Computed values

reaction Ru(C2H5)Cp(CO)* → Ru(C2H5)(CO)* + (Cp)* on Ru(10-11)
functional: harmonic transition-state theory on optB88-vdW//rev-vdW-DF2
remark: the same calculation in rev-vdW-DF2 missed its lab check on barriers; the barrier may be far too high, as the path may not begin at the reactant's lowest pose; the path may not begin at the reactant's pose
log10 of the reverse reaction rate per site in s⁻¹ at unit coverages and 300 °C: 1.6

reaction Mo(CH2CHCH2)Cp(CO)* → Mo(CH2CHCH2)(Cp)* + CO* on Mo(111)
functional: harmonic transition-state theory on RPBE//rev-vdW-DF2
remark: a lower minimum than the products' lies just after the saddle
log10 of the reverse reaction rate per site in s⁻¹ at unit coverages and 300 °C: 8.1

reaction Pt(CH3)2(Cp)* → Pt(CH3)(Cp)* + CH3* on Si-terminated PtSi(011) (axes b < a < c)
functional: harmonic transition-state theory on optB88-vdW//rev-vdW-DF2
remark: the same calculation in rev-vdW-DF2 missed its lab check on barriers; the surface itself rearranges; the barrier may be far too high, as the path may not begin at the reactant's lowest pose
log10 of the reverse reaction rate per site in s⁻¹ at unit coverages and 300 °C: -3.4

the reaction AlH2(dmap)* → AlH(dmap)* + H* on Cu(111), dmap: 1-dimethylamino-2-propoxide
functional: harmonic transition-state theory on rev-vdW-DF2
remark: this method missed its lab check on barriers
log10 of the reverse reaction rate per site in s⁻¹ at unit coverages and 300 °C: 11.0
log10 of the reactive sticking probability at 300 °C: 0.0

the reaction CH3NH2* → CH2NH2* + H* on Al-terminated Al3Ta(110)
functional: harmonic transition-state theory on optB88-vdW//rev-vdW-DF2
remark: the same calculation in rev-vdW-DF2 missed its lab check on barriers; a lower minimum than the products' lies just after the saddle
log10 of the reverse reaction rate per site in s⁻¹ at unit coverages and 300 °C: 2.0

the reaction SiI3* → SiI2* + I* on Si-terminated tetragonal WSi2(112)
functional: harmonic transition-state theory on optB88-vdW//rev-vdW-DF2
remark: the same calculation in rev-vdW-DF2 missed its lab check on barriers; a pose with a barely broken bond is lower
log10 of the reverse reaction rate per site in s⁻¹ at unit coverages and 300 °C: 5.8

the reaction AlH3(N(CH3)3)* → AlH2(N(CH3)3)* + H* on Rh(111)
functional: harmonic transition-state theory on r2SCAN+rVV10//rev-vdW-DF2
remark: the same calculation in rev-vdW-DF2 missed its lab check on barriers; it probably has a faster way to split; the slab's lower magnetic state isn't used
log10 of the reverse reaction rate per site in s⁻¹ at unit coverages and 300 °C: 12.4
log10 of the reactive sticking probability at 300 °C: 0.0

transfer of (CH3)3CN from adsorbed Mo((CH3)3CN)(NH2) to the Mo/N-terminated β-Mo2N(001) surface to leave adsorbed Mo(NH2)
functional: harmonic transition-state theory on r2SCAN+rVV10//rev-vdW-DF2
remark: the same calculation in rev-vdW-DF2 missed its lab check on barriers
log10 of the reverse reaction rate per site in s⁻¹ at unit coverages and 300 °C: 8.1

reaction Ti(N(CH3)2)2(Cp)* → Ti(N(CH3)2)2* + (Cp)* on Al-terminated γ-TiAl(110)
functional: harmonic transition-state theory on RPBE//rev-vdW-DF2
remark: may include the slab's own magnetism; the saddle has no imaginary mode on a rigid slab; DFT didn't follow the whole path
log10 of the reverse reaction rate per site in s⁻¹ at unit coverages and 300 °C: 3.7

reaction CH3C* → CH3* + C* on Si-terminated TiSi(210) (axes b < c < a)
functional: harmonic transition-state theory on optB88-vdW//rev-vdW-DF2
remark: the same calculation in rev-vdW-DF2 missed its lab check on barriers; the surface itself rearranges
log10 of the reverse reaction rate per site in s⁻¹ at unit coverages and 300 °C: 3.6

the reaction Si(CH3)3(OC(CF3)(CHC(CF3)(O)))* → Si(CH3)2(OC(CF3)(CHC(CF3)(O)))* + CH3* on Ir(111)
functional: harmonic transition-state theory on RPBE//rev-vdW-DF2
log10 of the reverse reaction rate per site in s⁻¹ at unit coverages and 300 °C: -6.3
log10 of the reactive sticking probability at 300 °C: -27.4

SiCl2F2* → SiClF2* + Cl* on Co/Si-terminated CoSi(100)
functional: harmonic transition-state theory on optB88-vdW//rev-vdW-DF2
remark: the same calculation in rev-vdW-DF2 missed its lab check on barriers; DFT didn't follow the whole path
log10 of the reverse reaction rate per site in s⁻¹ at unit coverages and 300 °C: -0.2
log10 of the reactive sticking probability at 300 °C: -2.6